Calculated properties

AuCsO2 [Cmcm] by a learned potential, harmonic, on a structure that the potential relaxed and DFT didn't -> frequency of the softest zone-centre optic mode with a machine-learning interatomic potential (negative when imaginary) 53 1/cm, highest Γ-point phonon frequency without LO-TO splitting (machine-learning potential) 613 1/cm, lowest vibrational wavenumber among modes that double the unit cell (machine-learned force field, negative when imaginary) 22 1/cm, most negative phonon frequency (MLIP, 0 if no imaginary modes) 0 1/cm, upper limit of the phonon spectrum predicted by an ML potential 674 1/cm, ⟨ω_ph⟩ (ML potential) 273 1/cm
KPdI3 [P2/m] by r2SCAN+rVV10 -> volume 41.0 Å3/atom